Simulation summary

α-quartz silicon(IV) oxide, magnesium–nitrogen defect pair (MgSi–NO), charge 0, spin 1/2, about C1 symmetry, nucleus: O with 2 Si at 1.62 to 1.64 Å, 2.71 Å from the atom with the most spin
functional: PBEsol on HSE06 geometries
¹⁷O isotropic hyperfine coupling constant: -4.47 MHz
anisotropic ¹⁷O hyperfine coupling constant b (A∥ = a + 2b): -1.45 MHz
nuclear quadrupole coupling constant of ¹⁷O: -5.59 MHz
Voronoi spin population of the atom: 0.008 electrons

monoclinic HfO2 in P21/c, Ru on Hf's site, charge 0, spin 1, about C1 symmetry, nucleus: O with 3 Hf at 2.15 to 2.28 Å and 1 Ru at 2.19 Å, 2.19 Å from the atom with the most spin
functional: DD-PBE0 on HSE06 geometries
¹⁷O isotropic hyperfine coupling constant: -4.83 MHz
anisotropic ¹⁷O hyperfine coupling constant b (A∥ = a + 2b): -2.05 MHz
nuclear quadrupole coupling constant of ¹⁷O: -2.77 MHz
Voronoi spin population of the atom: 0.025 electrons

zincite (zinc monoxide), copper–nitrogen defect pair (CuZn–NO), charge +2, spin 1, about Cs symmetry, nucleus: O with 4 Zn at 1.94 to 1.97 Å, 2.89 Å from the atom with the most spin, mean of 2 alike
functional: DD-PBE0 on HSE06 geometries
¹⁷O isotropic hyperfine coupling constant: -1.88 MHz
anisotropic ¹⁷O hyperfine coupling constant b (A∥ = a + 2b): -1.16 MHz
nuclear quadrupole coupling constant of ¹⁷O: 0.65 MHz
Voronoi spin population of the atom: 0.012 electrons

bixbyite In2O3 in Ia-3, Ru on In's site, charge +2, spin 3/2, on the In site with 6 O at a mean 2.18 Å, about S6 symmetry, nucleus: O with 4 In at 2.11 to 2.25 Å, 4.01 Å from the atom with the most spin, mean of 6 alike
functional: HSE
¹⁷O isotropic hyperfine coupling constant: -0.58 MHz
anisotropic ¹⁷O hyperfine coupling constant b (A∥ = a + 2b): -0.33 MHz
nuclear quadrupole coupling constant of ¹⁷O: 1.74 MHz
η: 0.59
Voronoi spin population of the atom: 0.004 electrons
p-orbital spin population in the atom's PAW sphere: 0.003 electrons

theta-aluminum(III) oxide in C2/m, aluminum–oxygen divacancy (VAl–VO), charge +2, spin 3/2, on the Al site with 4 O at a mean 1.77 Å and the O site with 3 Al at a mean 1.83 Å, about Cs symmetry, nucleus: O with 3 Al at 1.80 to 1.94 Å, 2.98 Å from the atom with the most spin, mean of 2 alike
functional: PBEsol on HSE06 geometries
remark: the ground state is unsure
¹⁷O isotropic hyperfine coupling constant: -7.01 MHz
anisotropic ¹⁷O hyperfine coupling constant b (A∥ = a + 2b): -22.0 MHz
nuclear quadrupole coupling constant of ¹⁷O: -4.98 MHz
Voronoi spin population of the atom: 0.418 electrons

monoclinic gallium sesquioxide, substitutional cobalt impurity at the gallium site (CoGa), charge -1, spin 3/2, on the Ga site with 6 O at a mean 2.00 Å, about Cs symmetry, nucleus: O with 3 Ga at 1.84 to 2.03 Å and 1 Co at 2.09 Å, 2.09 Å from the atom with the most spin, mean of 3 alike
functional: HSE
¹⁷O isotropic hyperfine coupling constant: -11.9 MHz
anisotropic ¹⁷O hyperfine coupling constant b (A∥ = a + 2b): -2.45 MHz
Voronoi spin population of the atom: 0.034 electrons
spin-up minus spin-down s occupation in the atom's PAW sphere: 0.004 electrons
p-orbital spin population in the atom's PAW sphere: 0.025 electrons

ordered Hf0.5Zr0.5O2 in Pc, substitutional copper impurity at the hafnium site (CuHf), polar orthorhombic phase, Hf and Zr in alternate (001) planes, charge -2, spin 1/2, about C1 symmetry, nucleus: O with 1 Cu at 1.99 Å, 1 Hf at 2.08 Å and 1 Zr at 2.09 Å, 1.99 Å from the atom with the most spin, mean of 2 alike
functional: PBEsol on HSE06 geometries
¹⁷O isotropic hyperfine coupling constant: -37.8 MHz
anisotropic ¹⁷O hyperfine coupling constant b (A∥ = a + 2b): -15.1 MHz
Voronoi spin population of the atom: 0.095 electrons

rutile (titanium(IV) oxide), aluminum–vacancy defect pair (AlTi–VO), charge +2, spin 1/2, about C1 symmetry, nucleus: O with 2 Ti at 1.86 to 2.12 Å and 1 Al at 1.89 Å, 2.58 Å from the atom with the most spin
functional: DD-PBE0 on HSE06 geometries
¹⁷O isotropic hyperfine coupling constant: -7.25 MHz
anisotropic ¹⁷O hyperfine coupling constant b (A∥ = a + 2b): -6.53 MHz
Voronoi spin population of the atom: 0.037 electrons

indium gallium zinc oxide in P2/m, zinc-site vacancy (VZn), Ga and Zn ordered in rows, charge -1, spin 1/2, about Cs symmetry, nucleus: O with 3 In at 2.20 to 2.21 Å, with the most spin
functional: PBEsol on HSE06 geometries
remark: this charge is never the stable one
¹⁷O isotropic hyperfine coupling constant: -21.7 MHz
anisotropic ¹⁷O hyperfine coupling constant b (A∥ = a + 2b): -69.2 MHz
nuclear quadrupole coupling constant of ¹⁷O: -5.52 MHz
Voronoi spin population of the atom: 0.478 electrons